DFT results

[DFT-PBEsol] hexagonal H1 Mo4 N3 [P63/mmc], (11-20) surface plane: surface energy γ = 2.16 J/m^2
[DFT-r2SCAN] tetragonal Mg5 Sb12 Sn6 Zn1 [I-4], (118) surface plane (remark: perhaps lowered by a distortion): surface energy γ = 0.57 J/m^2
[r2SCAN+U] monoclinic Cd2 Ni1 O4 [C2/m], (100) surface plane, non-spin-polarized: surface energy γ = 1.13 J/m^2
[DFT-r2SCAN] cubic Al2 Ni1 Ru1 [Fm-3m], (110) surface plane, non-spin-polarized: surface energy γ = 2.05 J/m^2